Simulation summary

| Compound | Symmetry | Case | Functional | Mean atomic volume [Å³ per atom] |
|---|---|---|---|---|
| ordered Ag2Si0.5Ge0.5Se3 | Cm | - | GGA-PBEsol | 24.5 |
| ordered Ba0.5Ca0.5CuP | P-3m1 | - | HISS | 20.8 |
| AsSeCl | C2/m | - | HSE06+D3(BJ) | 23.6 |
| Na4AgCl5 | R-3m | - | optPBE-vdW | 22.5 |
| GaVO4 (gallium vanadate) | Cmcm | - | LDA | 11.1 |
| Li5AuO4 | C2/m | - | MACE-MPA-0+D3(BJ) (machine-learned potential) | 10.3 |
| WCoPt | Imm2 | +2% [010] uniaxial strain | LDA | 13.3 |
| PbPtS2Se2 | Imm2 | - | rev-vdW-DF2 | 25.9 |
| BaSiCl5F | I4mm | - | AM05 | 32.3 |
| KLiWO4 (lithium potassium tungstate) | I-4 | - | PET-OMat-S (machine-learned potential) | 18.5 |
| Sn6STe5 | P-3m1 | -4.5% biaxial strain in the (10-10) plane | HSE | 29.1 |
| In2Ga2SbN5 | R3m | - | PET-OMat-S (machine-learned potential) | 14.8 |